Simulation summary

Q: What does B3LYP-D4/C-PCM give for Si–H bond oxidation in SiH3-H by aqueous HO2⁻ (1 M etchant, +3 explicit H2O, multi-step oxidation) (remark: this method missed its lab check)?
A: The Gibbs free energy increase at 25 °C between the two points that define the ωB97M-V barrier is 80.7 kJ mol⁻¹.

Q: What does r2SCAN give for an In atom (bonded to 4 O at 1.98 to 2.12 Å) in amorphous In-Ga oxide (In:Ga = 3:1) (defect-free, quenched sample 2) (remark: such values missed their lab check, which had only other elements; a learned potential made the glass)?
A: The C_Q (e²qQ/h) of ¹¹⁵In is -331 MHz and the electric field gradient asymmetry parameter is 0.23.

Q: What does scalar-relativistic CCSD(T) give for an isolated pair of neutral F and Ru atoms (lowest electronic state found, relative to the separate atoms) (remark: not checked against measurements)?
A: The energy relative to the separated atoms at R = 0.7 Å is 233.0 eV, the energy relative to the separated atoms at R = 0.8 Å is 132.8 eV, the energy relative to the separated atoms at R = 0.9 Å is 78.61 eV, the energy relative to the separated atoms at R = 1 Å is 46.96 eV, the energy relative to the separated atoms at R = 1.1 Å is 27.30 eV and the energy relative to the separated atoms at R = 1.2 Å is 14.99 eV.

Q: What does r²SCAN+rVV10 give for a free-standing (101) film of 6 cation layers cut from rutile (P42/mnm) TiO2 (2×1 cell, with 5 HF taken up on each face per 50 Å² cell) (remark: not checked against measurements)?
A: The cation Bader charge averaged over cation layer 1 on both sides (layer 1 = outermost) is 2.40 e, the cation Bader charge averaged over cation layer 2 on both sides (layer 1 = outermost) is 2.37 e and the cation Bader charge averaged over cation layer 3 on both sides (layer 1 = outermost) is 2.36 e.

Task: estimate the r²SCAN+rVV10//rev-vdW-DF2 result for the reaction cyclo[CH(SiCl)CHCHCHCH]* → (Cp)* + SiCl* on Co/Si-terminated CoSi(100) (remark: the same calculation in rev-vdW-DF2 missed its lab check; the slab's lower magnetic state isn't used).
Answer: reaction barrier measured from the adsorbed reactant 0.79 eV

Q: What does rev-vdW-DF2 give for NH2 adsorbed on (110)-oriented Mo precovered with ethylbenzene at 1.1 × 10¹⁴ molecules/cm² (1.75 nm² cell, PhEt: ethylbenzene)?
A: The net QTAIM charge on the adsorbate is -0.53 e, the work function shift upon adsorption is -0.10 eV and the highest-frequency harmonic mode of the adsorbate is 3399 cm⁻¹.

Q: What does LAK on r²SCAN geometries give for an O atom (bonded to 3 In and 1 Ga; to 2 In and 1 Ga without the defect; 2.28 Å from the defect) at interstitial H (charge -1; as H on metal; nearest metals In at 1.8 Å, Ga at 1.9 Å, In at 2.8 Å, In at 3.0 Å and In at 3.2 Å) in amorphous In-Ga-Zn oxide (In:Ga:Zn = 3:1:1) (remark: such values missed their lab check; a learned potential made the glass; usually not the lowest form at this charge)?
A: The ¹⁷O QCC (C_Q) is 3.78 MHz.

Q: What does HSE06 at r²SCAN's lattice give for the complex formed by a Mg substitutional on Si and a C substitutional on Si in β-silicon nitride (charge 0, C1 symmetry, local vibrational mode: the highest of 4 found about its light atoms, mainly a stretch of N-C) (remark: further local modes may be missing)?
A: The harmonic frequency is 1480 cm⁻¹.

Q: What does rev-vdW-DF2 with HSE06 band edges give for a Ru substitutional in carbon [Fd-3m] (atoms exchanged with reservoirs of the pure elements) (remark: not converged with the cell's size; not checked against measurements)?
A: The formation energy (EF = Eg/2) is 9.25 eV and the stable charge state q at midgap EF is 0.00 e.

Q: What does LAK on r²SCAN geometries give for an O atom (bonded to 1 In and 2 Ga; 3.25 Å from the defect) at an O vacancy (charge +2; the missing O was bonded to 2 In and 1 Ga; nearest metals Ga at 2.0 Å, Ga at 2.4 Å, In at 2.4 Å, In at 3.0 Å and Ga at 3.0 Å) in a-In–Ga–Zn–O with cation ratio In:Ga:Zn = 1:3:2 (remark: such values missed their lab check; a learned potential made the glass; includes a lasting rearrangement of the glass)?
A: The ¹⁷O QCC (C_Q) is 5.47 MHz.

Task: estimate the r²SCAN + a Boltzmann size-effect model result for intermetallic Al8Mo3 [C2/m] (J ∥ [1-10] on (111), single crystal, Fuchs-Sondheimer-type diffuse surfaces with p = 0) (remark: not checked against measurements; its bulk resistivity comes from a calculation that missed its lab check; it has a gap in HSE06, so may be no metal).
Answer: line resistivity at 295 K (5 nm CD, aspect ratio 1) 1080 μΩ-cm, line resistivity at 295 K (10 nm CD, aspect ratio 1) 680 μΩ-cm and line resistivity at 295 K (20 nm CD, aspect ratio 1) 459 μΩ-cm

Task: estimate the DLPNO-CCSD(T)/CBS//B3LYP-D4 plus ωB97M-V/SMD solvation result for the Si-O bond-breaking step in wet etching of low-k SiCOH (modeled by the Si(CH3)2F-OSiH3 cluster) by HF in water (3 extra explicit H2O, [etchant] = 1 M, associative pathway) (remark: this method missed its lab check).
Answer: ΔG‡ at 25 °C (maximum rise in G from the reactants or any prior minimum) 80.1 kJ mol⁻¹ and log10 of the Eyring rate constant per bond (s⁻¹) at 25 °C and 1 M etchant -1.2

Q: What does r2SCAN give for an In atom (bonded to 5 O; 3.27 Å from the defect) at interstitial H (charge -1; as H on metal; nearest metals Ga at 1.6 Å, Ga at 2.1 Å, Zn at 3.3 Å, In at 3.3 Å and Ga at 3.3 Å) in non-crystalline InGaZnO4 (remark: such values missed their lab check, which had only other elements; a learned potential made the glass; usually not the lowest form at this charge)?
A: The C_Q (e²qQ/h) of ¹¹⁵In is 283 MHz and the electric field gradient asymmetry parameter is 0.89.

Q: What does LAK on r²SCAN geometries give for a Zn atom (bonded to 5 O; to 4 O without the defect; 3.22 Å from the defect) at an O vacancy holding one H (charge +1; as H on metal; the missing O was bonded to 2 In and 2 Zn; nearest metals In at 1.9 Å, Zn at 1.9 Å, In at 2.4 Å, Zn at 2.4 Å and Zn at 3.7 Å) in a-In–Ga–Zn–O with cation ratio In:Ga:Zn = 2:1:3 (remark: such values missed their lab check; a learned potential made the glass)?
A: The ⁶⁷Zn quadrupole coupling constant (C_Q) is -18.1 MHz.

Q: What does PBE0-D3(BJ)//ωB97X-D3(BJ) give for the gas-phase dissociative ionization e⁻ + GaMe → Ga⁺ + CH3 + 2 e⁻ (remark: not checked against measurements)?
A: The minimum energy thermochemically required for the reaction at 0 K is 8.64 eV.

Q: What does r²SCAN on HSE06 geometries give for the complex formed by a N substitutional on O and a C substitutional on Al in sapphire (aluminum oxide) (charge -1, spin 1/2, about C1 symmetry, nucleus: Al with 6 O at 1.75 to 2.12 Å, 3.15 Å from the atom with the most spin) (remark: this charge is never the stable one; the isotropic part lacks core polarization)?
A: The ²⁷Al isotropic hyperfine coupling constant is 18.9 MHz and the b(²⁷Al) = (A∥ − A_iso)/2 is 1.42 MHz.